Simulation summary

[r²SCAN ΔSCF on r²SCAN+rVV10 geometries] clean Al(111) surface, F atom (bonded to C; F-C 1.38 Å; one of 4 alike) of intact adsorbed hexafluorobutadiene, adsorbate coverage of 0.91 per nm² (remark: its lab check passed, but had no case like this; at best metastable, as a reacted form is lower): core-level F 1s binding energy (from the Fermi level, calibrated to one measured line) = 685.84 eV
[r²SCAN ΔSCF on HSE06 geometries] SiO2/4H-SiC (polar faces, model 4), added F atom (bonded to 1 Si at 1.61 Å; 0.4 Å into the amorphous SiO2 from the interface at the Si face (0001) of 4H-SiC) at a regular C-C bond with added 2 F (charge 0; 0.4 Å into the 4H-SiC from the interface at the Si face (0001) of 4H-SiC) in a stack (remark: atoms' shifts narrowly missed their lab check; one small model of the interface; a bond of the stack has broken; the named bond stays whole, and another breaks): core-level F 1s binding energy (from the valence band maximum of 4H-SiC, calibrated to one measured line) = 684.59 eV
[PBEsol ΔSCF on r²SCAN geometries] TiN(001)/m-ZrO2(010)/TiN(001) stack with 5.5 extra O atoms per nm², added F atom (bonded to 5 Ti at 2.12 to 2.54 Å; 2.4 Å into the electrode from the electrode's outer plane) at interstitial F (2.4 Å into the electrode from the electrode's outer plane) in a stack (remark: atoms' shifts narrowly missed their lab check; one small model of the interface; includes a wider rearrangement of the stack; atoms move off their sites): core-level F 1s binding energy (from the Fermi level, calibrated to one measured line) = 685.72 eV
[HSE06 ΔSCF on r²SCAN+rVV10 geometries] amino-functionalized (001) facet of monoclinic-phase HfO2, carrying 3.8 NH2 bridges and 3.8 OH bridges per nm², F atom (bonded to 2 Hf of the surface) of reacted WF6 (split into F5H2NW (with NH2 from the slab, on Hf and O) and F (on Hf)), adsorbate coverage of 0.95 per nm² (remark: its lab check passed, but had no case like this; the surface is metastable, as it has a lower form; other products may be lower): core-level F 1s binding energy (from the vacuum level of the adsorbate-free surface, calibrated to one measured line) = 689.20 eV
[HSE06 ΔSCF on r²SCAN+rVV10 geometries] bare (-111) surface of monoclinic ZrO2, F atom (bonded to H, and to Zr of the surface; donating an H bond to O) of intact adsorbed HF, adsorbate coverage of 0.75 per nm² (remark: its lab check passed, but had no case like this; at best metastable, as a reacted form is lower): core-level F 1s binding energy (from the vacuum level of the adsorbate-free surface, calibrated to one measured line) = 690.97 eV
[HSE06 ΔSCF on r²SCAN+rVV10 geometries] hydroxylated (0001) slab of hexagonal La2O3 (OH coverage: 10.0 nm⁻²), F atom (bonded to La of the surface; accepting 2 H bonds from O) of reacted ClF3 (split into ClF2 (on La) and F (on La)), adsorbate coverage of 0.83 per nm² (remark: its lab check passed, but had no case like this; one of several forms of this termination; the surface is metastable, as it has a lower form; other products may be lower; a little less sure, as it converged slowly): core-level F 1s binding energy (from the vacuum level of the adsorbate-free surface, calibrated to one measured line) = 687.15 eV
[RPBE ΔSCF on r²SCAN+rVV10 geometries] clean Rh(111) surface, F atom (bonded to 3 Rh of the surface; one of 2 alike) of the adsorbed product of the step WF5* → WF4* + F* (earlier: WF6 dissociates at its bond to F), adsorbate coverage of 1.01 per nm² (remark: its lab check passed, but had no case like this; the product may have lower forms): core-level F 1s binding energy (from the Fermi level, calibrated to one measured line) = 682.70 eV
[PBEsol ΔSCF on r²SCAN+rVV10 geometries] clean GaAs(110) surface, F atom (bonded to Mo; one of 6 alike) of intact adsorbed MoF6, adsorbate coverage of 0.74 per nm² (remark: its lab check passed, but had no case like this; less sure, as electrons probably drifted into a level that the hole pulls down): core-level F 1s binding energy (from the vacuum level of the adsorbate-free surface, calibrated to one measured line) = 689.62 eV
[HSE06 ΔSCF on r²SCAN+rVV10 geometries] bixbyite-phase Y2O3 (111) surface after fluorination (3.1 × 10¹⁴ bridging F atoms/cm²), F atom (in C5HF6O2; bonded to C; 1.6 Å above the adsorbate-free surface's top heavy atom; one of 2 alike) of reacted hexafluoroacetylacetone (enol) (split into C5HF6O2 (on Y) and H (on O)), adsorbate coverage of 0.52 per nm² (remark: its lab check passed, but had no case like this; other products may be lower): core-level F 1s binding energy (from the vacuum level of the adsorbate-free surface, calibrated to one measured line) = 693.64 eV